transition-state theory on HSE06-D3(BJ)//r2SCAN+rVV10 run on a-SiO2 (4.1 OH/nm²), tricarbonyl(trimethylenemethane)ruthenium adsorbed on a full inhibitor layer of benzoic acid (bound by PhCOOH + OH* → C7H5O2* + H2O; 3.4 per nm²), less one molecule per cell,, supercell area 1.45 nm², p_gas = 10 Pa (remark: not checked against measurements; one patch of a glass that a learned potential made; the slab has a lower form; with estimated vibrations) finished: log10 of the equilibrium fractional coverage by the intact molecule at 250 °C, ignoring reactions = -6.1
transition-state theory on optB88-vdW//r2SCAN+rVV10 run on pristine Mo(110), MoF6 adsorbed on a full inhibitor layer of butanal (bound by butanal → C4H7O* + ½ H2; 5.9 per nm²), supercell area 1.54 nm², p_gas = 10 Pa (remark: not checked against measurements; each molecule is taken to wait as the bound ion; the adsorbed precursor is ionized, so this holds only at about one per cell; with estimated vibrations) finished: log10 of the equilibrium fractional coverage by the intact molecule at 400 °C, ignoring reactions = -0.7
transition-state theory on rev-vdW-DF2//r2SCAN+rVV10 run on bare TiN(100) surface, bis(acetylacetonato)dicarbonylruthenium adsorbed on a full inhibitor layer of butanethiol (bound by BuSH → C4H9S* + ½ H2; 5.6 per nm²), less one molecule per cell,, supercell area 1.78 nm², p_gas = 10 Pa (remark: not checked against measurements; its electronic state is in doubt; the reference layer relaxed to a lower form; with estimated vibrations) finished: log10 of the equilibrium fractional coverage by the intact molecule at 250 °C, ignoring reactions = -11.0
transition-state theory on optB88-vdW//r2SCAN+rVV10 run on a-Si3N4 with an areal density of 4.3 per nm² for NH2 and 4.3 per nm² for NH, bis(acetylacetonato)dicarbonylruthenium adsorbed, supercell area 2.33 nm², p_gas = 10 Pa (remark: not checked against measurements; one patch of a glass that a learned potential made; the slab has a lower form) finished: log10 of the equilibrium fractional coverage by the intact molecule at 250 °C, ignoring reactions = -4.8
transition-state theory on optB88-vdW//r2SCAN+rVV10 run on disordered RuO2/Ru(0001) with 3.8 OH nm⁻², a stand-in for ruthenium's native oxide, tetrakis(dimethylamido)hafnium adsorbed on a full inhibitor layer of 3-hexyne (bound by hexyne → C6H10*; 0.6 per nm²), supercell area 1.57 nm², p_gas = 10 Pa (remark: not checked against measurements; its electronic state is in doubt; one patch of a glass that a learned potential made; with estimated vibrations) finished: log10 of the equilibrium fractional coverage by the intact molecule at 250 °C, ignoring reactions = 0.0
transition-state theory on HSE06-D3(BJ)//r2SCAN+rVV10 run on a-HfO2 (6.7 OH/nm²), HfI4 adsorbed on a full inhibitor layer of (dimethylamino)trimethylsilane (bound by SiMe3(NMe2) + H* → SiC3H9* + C2H7N; 2.5 per nm²), supercell area 1.19 nm², p_gas = 10 Pa (remark: not checked against measurements; one patch of a glass that a learned potential made; with estimated vibrations) finished: log10 of the equilibrium fractional coverage by the intact molecule at 250 °C, ignoring reactions = -0.1
transition-state theory on r2SCAN+rVV10 run on pristine Cu(100), HfCl4 adsorbed on a full inhibitor layer of butanethiol (bound by BuSH → C4H9S* + ½ H2; 5.9 per nm²), supercell area 1.01 nm², p_gas = 10 Pa (remark: not checked against measurements; with estimated vibrations) finished: log10 of the equilibrium fractional coverage by the intact molecule at 250 °C, ignoring reactions = -10.2
transition-state theory on rev-vdW-DF2//r2SCAN+rVV10 run on pristine Ru(0001), tris(acetylacetonato)ruthenium adsorbed on a full inhibitor layer of (dimethylamino)trimethylsilane (bound by SiMe3(NMe2) → SiC5H14N* + ½ H2; 1.9 per nm²), less one molecule per cell,, supercell area 1.57 nm², p_gas = 10 Pa (remark: not checked against measurements; with estimated vibrations) finished: log10 of the equilibrium fractional coverage by the intact molecule at 250 °C, ignoring reactions = -11.1